First-principles data

Calculations on CaPd$_{2}$As$_{2}$ [I4/mmm] with WC (remark: doubtful: it includes the strain energy of another functional's geometry) yield a heat of formation of -0.7 eV per atom.

With DFT (PBEsol), we obtain for the TiMoSi$_{2}$(100) surface [Pmn2$_{1}$] (7.9 Å thin film) a surface formation energy of 2.2 J/m^2.